| formula | space group | case | theory | remark | result |
|---|---|---|---|---|---|
| amorphous In-Ga-Zn oxide (In:Ga:Zn = 4:1:1) | - | O atom (bonded to 4 In; 3.34 Å from the defect) at an O vacancy with one H 4.0 Å away (charge -1; as H on metal; the missing O was bonded to 4 In; the metals nearest to the vacant site are In at 1.7 Å, In at 1.9 Å, In at 2.0 Å, Zn at 3.7 Å and Ga at 3.8 Å) | r²SCAN | such values missed their lab check; a learned potential made the glass; metals trap two of the electrons, and in HSE06 such forms are almost never as stable as charge +1 | ¹⁷O quadrupole coupling C_Q (eQV_zz/h) 1.61 MHz; η (EFG) 0.80 |
| amorphous gallium-zinc oxide (1:2 Ga:Zn) | - | O atom (bonded to 1 Ga and 2 Zn; 2.97 Å from the defect) at interstitial H (charge -1; as a hydroxyl; nearest metals Ga at 2.4 Å, Zn at 2.4 Å, Zn at 2.5 Å, Zn at 2.6 Å and Zn at 2.7 Å) | r²SCAN | such values missed their lab check; a learned potential made the glass; metals trap two of the electrons, and in HSE06 such forms are almost never as stable as charge +1 | ¹⁷O quadrupole coupling C_Q (eQV_zz/h) 2.65 MHz; η (EFG) 0.77 |
| oxidative addition (OA) of gaseous PH$_{3}$ to gaseous Ir(acac)(CO)$_{2}$ giving gaseous IrH(acac)(PH$_{2}$)(CO)$_{2}$ | - | acac: acetylacetonate | ωB97X-D3(BJ) | - | molar reaction entropy Δ$_{r}$S at T = 298 K and p = 1 bar -142.5 J/(mol K); zero-point energy correction to the reaction enthalpy 6.9 kJ mol⁻¹ |
| amorphous gallium-zinc oxide (2:1 Ga:Zn) | - | O atom (bonded to 2 Ga and 2 Zn; 3.57 Å from the defect) at an O vacancy (charge +2; the missing O was bonded to 2 Ga and 2 Zn; nearest metals Ga at 2.1 Å, Ga at 2.3 Å, Zn at 2.4 Å, Zn at 2.7 Å and Ga at 3.6 Å) | r²SCAN | such values missed their lab check; a learned potential made the glass | ¹⁷O quadrupole coupling C_Q (eQV_zz/h) -2.73 MHz; η (EFG) 0.48 |
| amorphous indium-zinc oxide (1:5 In:Zn) | - | H atom (of a hydroxyl; nearest O at 1.006 and 1.64 Å; its O has Zn at 1.97 Å (which has 4 O), Zn at 2.13 Å (4 O), In at 2.30 Å (5 O)) at interstitial H (charge -1; as a hydroxyl; nearest metals Zn at 2.3 Å, Zn at 2.3 Å, Zn at 2.5 Å, Zn at 2.5 Å and In at 2.6 Å) | HSE06 on r2SCAN geometries | such values missed their lab check, which had only other elements; a learned potential made the glass; it may ionize in a larger cell; metals trap two of the electrons, and in HSE06 such forms are almost never as stable as charge +1 | nuclear quadrupole coupling constant C_Q of ²H 0.176 MHz; η (EFG) 0.05 |
| Si dangling bond back-bonded to one Ge, one O and one Si near the interface of HfO$_{2}$/SiO$_{2}$ on Si$_{0.5}$Ge$_{0.5}$(001) pseudomorphically strained to Si | - | 0.4 Å into the Si0.5Ge0.5 from interface 4, the lower (001) face of Si0.5Ge0.5 against SiO2, total charge +1, reaction: Si-H → bare Si + H in a nearby bond | HSE | one path at one site in one model; this method missed its lab check | reverse energy barrier 0.88 eV |
| TaN | P$\bar{6}$2m | vacancy-mediated Mn diffusion, on Ta's site, paired with a vacancy of Ta, rich limits set by the pure elements or spontaneous vacancies, ignoring other compounds | PBEsol on r2SCAN geometries | the same calculation in r2SCAN missed its lab check; may not be converged with the cell's size; diffusion in real samples may be far faster | activation energy of diffusion with equilibrium vacancies, Ta-rich 7.62 eV; activation energy of diffusion with equilibrium vacancies, N-rich 4.93 eV |
| cubic Y$_{2}$O$_{3}$ | Ia$\bar{3}$ | (Al$_\text{Y}$ + Hf$_\text{Y}$) complex, charge 0, spin 1/2, on the Y site with 6 O at a mean 2.28 Å and the Y site with 6 O at a mean 2.28 Å, about C1 symmetry, nucleus: Al with 4 O at 1.81 to 1.88 Å, part of the defect, 3.37 Å from the atom with the most spin | HSE | the isotropic part lacks core polarization | aluminum-27 A-tensor principal value closest to zero 13.9 MHz; principal ²⁷Al hyperfine coupling of second-largest magnitude 14.1 MHz; ²⁷Al principal hyperfine constant A$_{ii}$ (largest in magnitude) 15.2 MHz |
| homogeneous gas reaction in which WBr5 and SiCl4 swap ligands to yield WBr4Cl and SiBrCl3 | - | - | transition-state theory with Eckart tunneling on PBE0-D3(BJ)//ωB97X-D3(BJ) | not checked against measurements; strong spin-orbit coupling is left out | decadic logarithm of the reaction rate constant in cm³ per molecule per second at 100 °C in the high-pressure limit -27.1; decadic logarithm of the reaction rate constant in cm³ per molecule per second at 200 °C in the high-pressure limit -24.7; decadic logarithm of the reaction rate constant in cm³ per molecule per second at 300 °C in the high-pressure limit -23.1; decadic logarithm of the reaction rate constant in cm³ per molecule per second at 400 °C in the high-pressure limit -22.0 |
| W on Hf's site near the interface of amorphous HfO2 on monolayer WSe2 | - | 1.8 Å into the amorphous HfO2 from interface 1, at a site bonded to 5 O | HSE06+D3(BJ) | one site in one model; one charge is only metastable; includes a wider rearrangement of the stack; not converged with the cell's size; this method missed its lab check | energy separation from the monolayer WSe$_{2}$ VBM up to the (0/-1) transition level 1.83 eV; (0/-1) transition level below the conduction band minimum of monolayer WSe$_{2}$ -0.08 eV; (0/-1) charge transition level above the VBM of amorphous HfO$_{2}$ 4.19 eV; E$_{CBM}$(a-HfO$_{2}$) − ε(0/-1) 1.37 eV; energy separation from the monolayer WSe$_{2}$ VBM up to the (0/-2) transition level 1.79 eV; (0/-2) transition level below the conduction band minimum of monolayer WSe$_{2}$ -0.04 eV |
| additional C atom in a-Ru$_{72}$B$_{28}$ | - | in one cell, at the highest saddle of the easiest endless path, with nearby atoms Ru 1.89, Ru 1.90, Ru 2.05, Ru 2.13, Ru 2.31 Å away, without zero-point energy | r²SCAN | not checked against measurements; for H in metallic glasses such barriers are mostly above the measured ones; a learned potential made the glass | activation energy for permeation per atom, referenced to carbon in diamond 1.96 eV; diffusion activation energy 1.67 eV |
| In-Ga-Zn oxide (amorphous, 5:1:6 metal atomic ratio) | - | O atom (bonded to 2 In and 1 Zn; to 3 In and 1 Zn without the defect; 3.24 Å from the defect) at an O vacancy (charge 0; the missing O was bonded to 3 In; nearest metals In at 1.5 Å, In at 2.2 Å, In at 2.6 Å, In at 3.5 Å and Zn at 3.5 Å) | HSE06 on r2SCAN geometries | such values missed their lab check; a learned potential made the glass; includes a lasting rearrangement of the glass | ¹⁷O quadrupole coupling C_Q (eQV_zz/h) 2.08 MHz |